Simulation summary

BEEF-vdW run on SrAg2In5 (Immm), (100) surface, 11.0 Å film (remark: doubtful: it includes the strain energy of another functional's geometry) finished: surface energy = 0.47 J/m²
EAM (force field) run on tetragonal W4Mo5(110) slab (No. 139), 20.0 Å thick finished: surface energy = 2.29 J/m²
HISS run on tetragonal SrPd2P4(100) slab (No. 139), 13.8 Å thick (remark: doubtful: it includes the strain energy of another functional's geometry) finished: surface energy = 0.49 J/m²
LDA run on tetragonal Zr3Se(110) slab (No. 82), 7.8 Å thick (remark: doubtful: it includes the strain energy of another functional's geometry) finished: surface energy = 1.63 J/m²